{"formula": "intermetallic Cu4Zn5Al", "sg": "C2/m, No. 12", "xc": "r2SCAN meta-GGA", "width of hyperbolic range [eV]": 0.00, "mean interband ε2 from 800 to 2500 nm": 49}
{"formula": "CaPd4ZnSb2 (calcium palladium zinc antimonide)", "sg": "R-3m, No. 166", "xc": "r2SCAN meta-GGA", "width of hyperbolic range [eV]": 0.23, "mean interband ε2 from 800 to 2500 nm": 23}
{"formula": "K3Na2AlF9 (potassium sodium aluminum fluoride)", "sg": "P-3m1, No. 164", "xc": "r2SCAN meta-GGA", "width of hyperbolic range [eV]": 0.51, "mean interband ε2 from 800 to 2500 nm": 1.3}
{"formula": "intermetallic TaWMo2", "sg": "Imm2, No. 44", "xc": "r2SCAN meta-GGA", "width of hyperbolic range [eV]": 0.00, "mean interband ε2 from 800 to 2500 nm": 34}
{"formula": "Sr4LaAg5", "sg": "P4/mmm", "xc": "r2SCAN meta-GGA", "width of hyperbolic range [eV]": 0.00, "mean interband ε2 from 800 to 2500 nm": 18}
{"formula": "intermetallic Mg5Cu2Ga5", "sg": "C2/m, No. 12", "xc": "r2SCAN meta-GGA", "width of hyperbolic range [eV]": 0.00, "mean interband ε2 from 800 to 2500 nm": 45}
{"formula": "intermetallic Nb2PtAl", "sg": "P4/mmm, No. 123", "xc": "r2SCAN meta-GGA", "width of hyperbolic range [eV]": 0.00, "mean interband ε2 from 800 to 2500 nm": 53}
{"formula": "Ba2MgAg2", "sg": "P4/mbm", "xc": "r2SCAN meta-GGA", "width of hyperbolic range [eV]": 0.00, "mean interband ε2 from 800 to 2500 nm": 32}
{"formula": "intermetallic PdIn5", "sg": "Pmma, No. 51", "xc": "r2SCAN meta-GGA", "width of hyperbolic range [eV]": 0.00, "mean interband ε2 from 800 to 2500 nm": 84}
{"formula": "La3Hf2N6 (lanthanum hafnium nitride)", "sg": "I4/mmm, No. 139", "xc": "r2SCAN meta-GGA", "width of hyperbolic range [eV]": 0.51, "mean interband ε2 from 800 to 2500 nm": 1.8}
{"formula": "Ta6W5Ga", "sg": "Immm", "xc": "r2SCAN meta-GGA", "width of hyperbolic range [eV]": 0.00, "mean interband ε2 from 800 to 2500 nm": 45}
{"formula": "intermetallic VMoRhPt", "sg": "Pmmm, No. 47", "xc": "r2SCAN meta-GGA", "width of hyperbolic range [eV]": 0.00, "mean interband ε2 from 800 to 2500 nm": 40}
{"formula": "ordered Mg2PdIn0.5Ga0.5", "sg": "P-6m2, No. 187", "xc": "r2SCAN meta-GGA", "width of hyperbolic range [eV]": 0.25, "mean interband ε2 from 800 to 2500 nm": 17}
{"formula": "ScNi9Ge2", "sg": "P4/mmm", "xc": "r2SCAN meta-GGA", "width of hyperbolic range [eV]": 0.00, "mean interband ε2 from 800 to 2500 nm": 51}
{"formula": "intermetallic Ba4PdAu3", "sg": "Pmm2, No. 25", "xc": "r2SCAN meta-GGA", "width of hyperbolic range [eV]": 0.00, "mean interband ε2 from 800 to 2500 nm": 15}
{"formula": "C1 Hf1 Sb1 Ti1", "sg": "P-6m2, No. 187", "xc": "r2SCAN meta-GGA", "width of hyperbolic range [eV]": 0.00, "mean interband ε2 from 800 to 2500 nm": 31}
{"formula": "Pt7Zn12", "sg": "Pbam", "xc": "r2SCAN meta-GGA", "width of hyperbolic range [eV]": 0.60, "mean interband ε2 from 800 to 2500 nm": 30}
{"formula": "intermetallic CaZn3", "sg": "Pnma, No. 62", "xc": "r2SCAN meta-GGA", "width of hyperbolic range [eV]": 0.00, "mean interband ε2 from 800 to 2500 nm": 46}
{"formula": "intermetallic Ca2Ir2Zn3Al", "sg": "Cm, No. 8", "xc": "r2SCAN meta-GGA", "width of hyperbolic range [eV]": 0.00, "mean interband ε2 from 800 to 2500 nm": 35}
{"formula": "SrMg3Ga2", "sg": "C2/m", "xc": "r2SCAN meta-GGA", "width of hyperbolic range [eV]": 0.00, "mean interband ε2 from 800 to 2500 nm": 33}
{"formula": "intermetallic Y5Bi", "sg": "Cmmm, No. 65", "xc": "r2SCAN meta-GGA", "width of hyperbolic range [eV]": 0.00, "mean interband ε2 from 800 to 2500 nm": 35}
{"formula": "Sc4SnSbN2", "sg": "P-6m2", "xc": "r2SCAN meta-GGA", "width of hyperbolic range [eV]": 0.25, "mean interband ε2 from 800 to 2500 nm": 39}
{"formula": "intermetallic PtAu4", "sg": "I4/m, No. 87", "xc": "r2SCAN meta-GGA", "width of hyperbolic range [eV]": 0.00, "mean interband ε2 from 800 to 2500 nm": 10}
{"formula": "intermetallic Zr6RuRh5", "sg": "Cmmm, No. 65", "xc": "r2SCAN meta-GGA", "width of hyperbolic range [eV]": 0.00, "mean interband ε2 from 800 to 2500 nm": 26}